Simulation summary

Crystal	Case	Method	Remark	Result
In$_{2}$O$_{3}$ (amorphous)	defect-free quenched configuration #7	HSE06 ΔSCF on r2SCAN geometries	such values missed their lab check; a learned potential made the glass	shift of the mean ΔBE (O 1s − In 3d) from its value in crystalline In$_{2}$O$_{3}$ -0.18 eV
amorphous InGaZnO$_{4}$ generated with a cooling rate of 3 K/ps	defect-free quenched configuration #6	LAK ΔSCF on r2SCAN geometries	such values missed their lab check; a learned potential made the glass	shift of the mean ΔBE (O 1s − In 3d) from its value in crystalline In$_{2}$O$_{3}$ 0.14 eV; avg. O 1s − Ga 2p BE separation shift (sample minus β-Ga$_{2}$O$_{3}$ crystal) -0.27 eV; shift of the mean ΔBE (O 1s − Zn 2p) from its value in crystalline ZnO -0.33 eV